Computed values

amorphous InGaZnO4 with 6.9 OH per nm², band of the wag of SiH2 bonded to N and O (one mode per cell) at the reacting site before the step O-SiH2(NHtBu)* + H2O → O-SiH2(OH)* + tBuNH2 (earlier: SiH2(NHtBu)2 binds at O-H and loses NHtBu as tBuNH2), 1.2 nm² cell / rev-vdW-DF2 (remark: not checked against measurements; one small patch, and a learned potential made the glass) / infrared intensity (per cell, field normal to the surface) 1.4 km/mol
a-InGaO (In:Ga = 1:5), Ga atom (with a share of the trapped electrons; neighbours O at 1.89, 1.89 and 1.91 Å; nearest metal In at 2.58 Å; 3.81 Å from the defect) at an O vacancy holding one H (charge -1; as H on metal; the missing O was bonded to 3 Ga; nearest metals Ga at 1.7 Å, Ga at 1.8 Å, Ga at 2.2 Å, In at 3.2 Å and Ga at 3.4 Å) / r2SCAN ΔSCF (remark: not checked against measurements; a learned potential made the glass; metals trap two of the electrons, and in HSE06 such forms are almost never as stable as charge +1; without the cell's charged background, about 0.2 eV higher per unit of positive charge) / core-level Ga 2p binding-energy shift (relative to its element's mean in the defect-free film) -0.92 eV